When the (100) surface of FrLiMgTe2 in I-4m2 (13.9 Å film) is calculated with r2SCAN meta-GGA, the EA is 2.49 eV.

We ran r2SCAN meta-GGA on a HgSbP(11-20) slab in P3m1 (9.6 Å thick film) and found that its EA is 3.81 eV.

We ran r2SCAN meta-GGA on a CaBiO3(010) slab in P2_1/c (6.0 Å thick film) and found that its EA is 4.35 eV.

When the (110) surface of PdCrO4 in I41md (8.9 Å film) is calculated with HISS (remark: doubtful), the EA is 6.52 eV.

We ran r2SCAN+SOC on a Ga2AlB2As5(010) slab in Cm (7.4 Å thick film) and found that its EA is 4.23 eV.

When a TlNO2(10-10) slab in P3_121 (11.1 Å thick film) is calculated with HSE12s, the EA is 2.80 eV.

We ran r2SCAN+D3(BJ) on a sheet of Sn2Mo2S5Se3 in Cm (2 layers) (remark: doubtful) and found that its EA is 5.13 eV.

We ran HSE06 hybrid DFT on a TlCdInBr6(11-20) slab in P312 (3.5 Å thick film) and found that its EA is 3.15 eV.

As measured, CaO (Fm-3m) has an electron affinity of 0.8 eV (approximate). We ran r2SCAN meta-GGA on a CaO(0001) slab in P6_3/mmc (9.5 Å thick film) and found that its EA is 1.01 eV.

We ran TASK on a 2D sheet of NiS2 and found that its EA is 4.20 eV.

When an Ag2HgSiSe3Te(010) slab in Cm (16.7 Å thick film) is calculated with DFT (PBEsol), the EA is 4.87 eV.

When the (11-20) surface of Ba2AuO2I in R-3m (6.5 Å film) is calculated with HSE06 hybrid DFT, the EA is 1.66 eV.